Simulation summary

Within r²SCAN on HSE06 geometries, Ga on Zr's site next to a vacancy of O in monoclinic ZrO2 (P21/c) (charge 0, spin 1/2, on the O site with 3 Zr at a mean 2.09 Å, about C1 symmetry) (remark: this charge is never the stable one) is found to have a net spin on all the Ga atoms of 0.11 electrons, a net spin on all the O atoms of 0.34 electrons and a net spin on all the Zr atoms of 0.55 electrons.
Within PBEsol on HSE06 geometries, nitrogen in an interstitial position in ZnGaInO₄ (P2/m, No. 10) (Ga and Zn ordered in rows, charge 0, spin 1/2, about Cs symmetry) is found to have a net spin on all the Ga atoms of 0.00 electrons, a net spin on all the In atoms of 0.02 electrons, a net spin on all the N atoms of 0.69 electrons, a net spin on all the O atoms of 0.28 electrons and a net spin on all the Zn atoms of 0.01 electrons.
A complex of nickel in an interstitial position and a substitutional gallium atom in diamond cubic Si (Fd3̄m, No. 227) (charge 0, spin 1/2, about Cs symmetry) was studied in r²SCAN on HSE06 geometries, where its net spin on all the Ga atoms equals 0.10 electrons, its net spin on all the Ni atoms equals 0.25 electrons and its net spin on all the Si atoms equals 0.65 electrons.